Computed values

[HSE] Pr2La2O4Se3 (Amm2, #38) (remark: 4f moments left out): net magnetic moment μ = 0.00 Bohr magnetons per atom
[r²SCAN] Hf4CS (P-6m2, #187): net magnetic moment μ = 0.00 Bohr magnetons per atom
[r²SCAN] Rb2Si3B2O10 (Cc, #9): net magnetic moment μ = 0.00 Bohr magnetons per atom
[r²SCAN] YLaSiI (P3m1, #156): net magnetic moment μ = 0.00 Bohr magnetons per atom
[r2SCAN+rVV10] PdRb2F4 (C2/m, #12): net magnetic moment μ = 0.00 Bohr magnetons per atom
[r2SCAN+rVV10] titanium nitride fluoride (R-3m, #166): net magnetic moment μ = 0.00 Bohr magnetons per atom
[r2SCAN+rVV10] Rb2CaMgCl6 (P-3m1): net magnetic moment μ = 0.00 Bohr magnetons per atom
[vdW-DF3-opt2] AgBiSCl2 (Cmcm): net magnetic moment μ = 0.00 Bohr magnetons per atom
[r²SCAN] RbKGe2O3 (R-3m): net magnetic moment μ = 0.00 Bohr magnetons per atom
[r²SCAN] K3ZnH5 (I4/mcm): net magnetic moment μ = 0.00 Bohr magnetons per atom
[r2SCAN+rVV10] BaSbO2Br (P4/nmm, #129): net magnetic moment μ = 0.00 Bohr magnetons per atom
[r²SCAN] PrRh6Ge4 (P-6m2) (remark: 4f moments left out): net magnetic moment μ = 0.00 Bohr magnetons per atom